Task: estimate the harmonic transition-state theory on optB88-vdW//rev-vdW-DF2 result for decomposition of adsorbed CHCHCHCCH to adsorbed CHCHCHC and adsorbed CH on Co/Si-terminated CoSi(100) (remark: the same calculation in rev-vdW-DF2 missed its lab check on barriers).
Answer: log10(kf/s⁻¹) at 200 °C 0.4, log10(kf/s⁻¹) at 300 °C 2.7, log10(kf/s⁻¹) at 400 °C 4.3 and common logarithm of the rate constant of the back reaction in s⁻¹ per site, at 300 °C and unit coverages 1.0

Task: estimate the harmonic transition-state theory on r²SCAN+rVV10//rev-vdW-DF2 result for splitting of chemisorbed W(CH3) into a tungsten adatom and adsorbed CH3 on W(110) (remark: the same calculation in rev-vdW-DF2 missed its lab check on barriers).
Answer: log10(kf/s⁻¹) at 200 °C 7.4, log10(kf/s⁻¹) at 300 °C 8.1, log10(kf/s⁻¹) at 400 °C 8.5 and common logarithm of the rate constant of the back reaction in s⁻¹ per site, at 300 °C and unit coverages 6.0

Q: What does harmonic transition-state theory on rev-vdW-DF2 give for the Ni(111)-mediated cleavage SiHOCH(CH2N(CH3)2)(CH3)_ads → dmap_ads + SiH_ads (dmap: 1-dimethylamino-2-propoxide) (remark: this method missed its lab check on barriers)?
A: The log10(kf/s⁻¹) at 200 °C is 2.9, the log10(kf/s⁻¹) at 300 °C is 4.7, the log10(kf/s⁻¹) at 400 °C is 5.9 and the common logarithm of the rate constant of the back reaction in s⁻¹ per site, at 300 °C and unit coverages is 6.7.

Q: What does harmonic transition-state theory on RPBE//rev-vdW-DF2 give for decomposition of adsorbed Al(CH2CHCH2)I2 to adsorbed AlI2 and adsorbed CH2CHCH2 on Al/Co-terminated CoAl(110) (remark: an adsorbate has partly split; close to its periodic image, so may depend on the cell's size; only an estimate, as no saddle converged)?
A: The log10(kf/s⁻¹) at 200 °C is 8.2, the log10(kf/s⁻¹) at 300 °C is 9.1 and the log10(kf/s⁻¹) at 400 °C is 9.8.

Task: estimate the harmonic transition-state theory on r²SCAN+rVV10//rev-vdW-DF2 result for the dissociation step *CH2NH2 → *CH2 + *NH2 on the (0001) facet of Co (remark: the same calculation in rev-vdW-DF2 missed its lab check on barriers).
Answer: log10(kf/s⁻¹) at 200 °C 4.0, log10(kf/s⁻¹) at 300 °C 5.6, log10(kf/s⁻¹) at 400 °C 6.7 and common logarithm of the rate constant of the back reaction in s⁻¹ per site, at 300 °C and unit coverages 3.2

Task: estimate the harmonic transition-state theory on r²SCAN+rVV10//rev-vdW-DF2 result for the reaction of adsorbed ZnF with adsorbed H to form adsorbed Zn and adsorbed HF on Ru(0001) (remark: the same calculation in rev-vdW-DF2 missed its lab check on barriers; the saddle is only one stage's, and another may be higher; DFT didn't follow the whole path).
Answer: log10 of the forward rate coefficient in s⁻¹ per surface site at 200 °C, for unit coverages of the reactants 1.2, log10 of the forward rate coefficient in s⁻¹ per surface site at 300 °C, for unit coverages of the reactants 3.3, log10 of the forward rate coefficient in s⁻¹ per surface site at 400 °C, for unit coverages of the reactants 4.7 and common logarithm of the rate constant of the back reaction in s⁻¹ per site, at 300 °C and unit coverages 12.5

Q: What does harmonic transition-state theory on r²SCAN+rVV10//rev-vdW-DF2 give for the reaction Ta(N(CH3)2)3(NH)* → Ta(N(CH3)2)3N* + H* on N-terminated ε-TaN(10-11) (remark: the same calculation in rev-vdW-DF2 missed its lab check on barriers)?
A: The log10(kf/s⁻¹) at 200 °C is 0.0, the log10(kf/s⁻¹) at 300 °C is 2.3, the log10(kf/s⁻¹) at 400 °C is 3.9 and the common logarithm of the rate constant of the back reaction in s⁻¹ per site, at 300 °C and unit coverages is -6.2.

Task: estimate the harmonic transition-state theory on rev-vdW-DF2 result for the dissociation step *CH3OH → *CH3 + *OH on the (111) facet of Rh (remark: this method missed its lab check on barriers).
Answer: log10(kf/s⁻¹) at 200 °C -5.7, log10(kf/s⁻¹) at 300 °C -2.5, log10(kf/s⁻¹) at 400 °C -0.2, common logarithm of the rate constant of the back reaction in s⁻¹ per site, at 300 °C and unit coverages -4.9 and reactive sticking coefficient at 300 °C (log10) -13.1

Q: What does harmonic transition-state theory on r²SCAN+rVV10//rev-vdW-DF2 give for the Si2H6(a) → 2 SiH3(a) step on a tetragonal WSi2(112) slab with Si termination (remark: the same calculation in rev-vdW-DF2 missed its lab check on barriers)?
A: The log10(kf/s⁻¹) at 200 °C is 7.0, the log10(kf/s⁻¹) at 300 °C is 7.9, the log10(kf/s⁻¹) at 400 °C is 8.5, the common logarithm of the rate constant of the back reaction in s⁻¹ per site, at 300 °C and unit coverages is -5.6 and the reactive sticking coefficient at 300 °C (log10) is -4.2.

Task: estimate the harmonic transition-state theory on RPBE//rev-vdW-DF2 result for the reaction CHNH2* → CHNH* + H* on Si-terminated TaSi2(10-12) (remark: the surface itself rearranges).
Answer: log10(kf/s⁻¹) at 200 °C 4.3, log10(kf/s⁻¹) at 300 °C 5.9, log10(kf/s⁻¹) at 400 °C 7.0 and common logarithm of the rate constant of the back reaction in s⁻¹ per site, at 300 °C and unit coverages 3.2

Task: estimate the harmonic transition-state theory on optB88-vdW//rev-vdW-DF2 result for the reaction CH3CH2CHC* → CH3CHCHC* + H* on Al/Ir-terminated IrAl(110) (remark: the same calculation in rev-vdW-DF2 missed its lab check on barriers).
Answer: log10(kf/s⁻¹) at 200 °C 6.5, log10(kf/s⁻¹) at 300 °C 7.5, log10(kf/s⁻¹) at 400 °C 8.3 and common logarithm of the rate constant of the back reaction in s⁻¹ per site, at 300 °C and unit coverages 8.4

Task: estimate the harmonic transition-state theory on rev-vdW-DF2 result for the reaction CCHCHCHCC* + O* → CCCHCHCC* + OH* on Mo(111) (remark: this method missed its lab check on barriers).
Answer: log10 of the forward rate coefficient in s⁻¹ per surface site at 200 °C, for unit coverages of the reactants 0.1, log10 of the forward rate coefficient in s⁻¹ per surface site at 300 °C, for unit coverages of the reactants 2.4, log10 of the forward rate coefficient in s⁻¹ per surface site at 400 °C, for unit coverages of the reactants 4.0 and common logarithm of the rate constant of the back reaction in s⁻¹ per site, at 300 °C and unit coverages 2.2